compound, system, method, remark, result
amorphous oxide with a metal composition of In:Ga:Zn = 2:1:3, "Zn atom (bonded to 4 O at 1.93 to 2.16 Å) (the lower in coupling of 2 such), defect-free, quenched sample 6", r²SCAN, such values missed their lab check; a learned potential made the glass, C_Q(⁶⁷Zn) -19.2 MHz; EFG asymmetry parameter η 0.81
amorphous In-Ga-Zn oxide (In:Ga:Zn = 1:3:6), "Zn atom (bonded to 4 O; 2.21 Å from the defect) at an O vacancy (charge +2; the missing O was bonded to 1 In, 1 Ga and 2 Zn; nearest metals Ga at 2.2 Å, Zn at 2.2 Å, Zn at 2.3 Å, In at 2.5 Å and Zn at 2.9 Å)", HSE06 on r2SCAN geometries, such values missed their lab check; a learned potential made the glass, C_Q(⁶⁷Zn) 23.9 MHz
amorphous InZnO_x (In/Zn = 1/5), "Zn atom (bonded to 4 O; 3.22 Å from the defect) at an O vacancy holding one H (charge +1; as H on metal; the missing O was bonded to 1 In and 3 Zn; nearest metals Zn at 2.0 Å, Zn at 2.2 Å, In at 2.6 Å, Zn at 2.7 Å and Zn at 3.2 Å)", r²SCAN, such values missed their lab check; a learned potential made the glass, C_Q(⁶⁷Zn) 16.6 MHz; EFG asymmetry parameter η 0.68
amorphous oxide with a metal composition of In:Ga:Zn = 5:1:3, "Zn atom (bonded to 4 O at 1.90 to 1.99 Å), defect-free, quenched sample 6", HSE06 on r2SCAN geometries, such values missed their lab check; a learned potential made the glass, C_Q(⁶⁷Zn) -16.6 MHz
InGaZnO4 quenched into the amorphous state at 3 K ps⁻¹, "Zn atom (bonded to 4 O; to 5 O without the defect; 2.37 Å from the defect) at an O vacancy holding one H (charge -1; as H on metal; the missing O was bonded to 2 In and 2 Zn; nearest metals In at 1.7 Å, Zn at 1.9 Å, In at 2.1 Å, Zn at 2.4 Å and Ga at 3.4 Å)", HSE06 on r2SCAN geometries, "such values missed their lab check; a learned potential made the glass; it may ionize in a larger cell; metals trap two of the electrons, and in HSE06 such forms are almost never as stable as charge +1", C_Q(⁶⁷Zn) 24.2 MHz
amorphous GaZnO_x (Ga/Zn = 1/5), "Zn atom (bonded to 4 O; 3.17 Å from the defect) at an O vacancy (charge +2; the missing O was bonded to 1 Ga and 2 Zn; nearest metals Ga at 1.8 Å, Zn at 2.1 Å, Zn at 2.5 Å, Zn at 3.2 Å and Zn at 3.6 Å)", LAK on r2SCAN geometries, such values missed their lab check; a learned potential made the glass, C_Q(⁶⁷Zn) -23.3 MHz
amorphous oxide with a metal composition of In:Ga:Zn = 2:1:1, "Zn atom (bonded to 4 O; 2.71 Å from the defect) at interstitial H (charge -1; as a hydroxyl; nearest metals Ga at 2.4 Å, In at 2.5 Å, Ga at 2.7 Å, Zn at 2.7 Å and In at 2.7 Å)", r²SCAN, "such values missed their lab check; a learned potential made the glass; metals trap two of the electrons, and in HSE06 such forms are almost never as stable as charge +1; includes a lasting rearrangement of the glass", C_Q(⁶⁷Zn) -29.8 MHz; EFG asymmetry parameter η 0.76
amorphous In-Zn oxide (In:Zn = 1:3), "Zn atom (bonded to 4 O; 3.82 Å from the defect) at interstitial H (charge +1; as a hydroxyl; nearest metals Zn at 2.4 Å, Zn at 2.5 Å, In at 2.6 Å, In at 2.9 Å and Zn at 2.9 Å)", r²SCAN, such values missed their lab check; a learned potential made the glass; includes a lasting rearrangement of the glass, C_Q(⁶⁷Zn) 20.3 MHz; EFG asymmetry parameter η 0.35